Simulation summary

## β-Si3N4(10-10) with 4.5 NH2 and 4.5 NH per nm², band of the antisymmetric N-H stretch of NH2 bonded to Si (one mode per cell) at the reacting site after the step N-H* + Hf(NMe2)4 → N-Hf(NMe2)3* + HNMe2, 1.3 nm² cell
r2SCAN+rVV10 results
remark: such values missed their lab check in r2SCAN+rVV10; the product may have lower forms
harmonic wavenumber: 3616 cm-1
anharmonic wavenumber (Morse estimate): 3458 cm-1
harmonic wavenumber with D in place of H: 2667 cm-1

## a-SiOₓ (x = 1.5, Si44O66 model), reaction Si-O + H2 → Si-H + H-O of one molecule with one Si-O bond, for a representative 1.62 Å Si–O bond, attacked Si coordinated by 3 O and 1 Si, leaving O by 2 Si, Si–O–Si angle 148°
rev-vdW-DF2 on r2SCAN+rVV10 geometries results
remark: barely checked against measurements; the glass is a bond-switching model; probably about 0.2 eV too low, to judge by coupled cluster on molecules
transition-state energy (relative to the free gas and the empty glass): 2.61 eV
activation barrier (from the molecule's lowest state beside the bond): 2.61 eV

## decomposition of chemisorbed or physisorbed Ti(CH3)Cl3 to surface-bound Ti(CH2)Cl3 and H on Si/Ti-terminated Ti5Si3(0001)
harmonic transition-state theory on RPBE//rev-vdW-DF2 results
remark: the program warned about an electronic state; it probably has a faster way to split
log10 of the forward rate constant in s⁻¹ (200 °C): 4.9
log10 of the forward rate constant in s⁻¹ (300 °C): 6.2
log10 of the forward rate constant in s⁻¹ (400 °C): 7.1
log10 of the backward rate constant in s⁻¹ (300 °C, per site at unit coverages): -1.1
log10 of the reaction probability per collision from the gas (300 °C): -0.8

## TaSi2 (tantalum disilicide) (P6222, No. 180), vacancy-assisted vanadium migration, occupying the Ta lattice site, associated with a missing Ta atom
optB86b-vdW on r2SCAN geometries results
remark: the same calculation in r2SCAN missed its lab check; an upper bound
activation energy of diffusion at a fixed vacancy concentration: 5.33 eV